DFT results

Calculations on In$_2$HfCl$_6$ (space group #14) with r²SCAN+rVV10 yield a cell volume per atom of 27.1 Å3/atom.

With hybrid DFT (HSE06), we obtain for MgAl$_2$SiP$_4$ (space group #36) a calculated smallest direct gap of 1.87 eV.

Calculations on MgTiNi$_4$ (space group #216) with DFT (r2SCAN) yield a cell volume per atom of 12.4 Å3/atom.

Calculations on KSc$_2$PS$_2$ (space group #166) with r²SCAN+rVV10 yield a cell volume per atom of 21.5 Å3/atom.

Calculations on SrCdSbF (space group P4/nmm) with DFT (r2SCAN) yield a magnetic moment per atom of 0.00 Bohr magnetons per atom.

Calculations on Ni$_4$Si$_7$B$_2$ (space group #111) with DFT (PBE) yield a magnetic moment per atom of 0.00 Bohr magnetons per atom.

Calculations on K$_2$PtAs$_2$ (space group #62) with DFT (r2SCAN) yield a magnetic moment per atom of 0.00 Bohr magnetons per atom.

With DFT (PBE), we obtain for MgHf2Al3 (space group P63/mmc) a calculated band gap E$_g$ of 0.00 eV.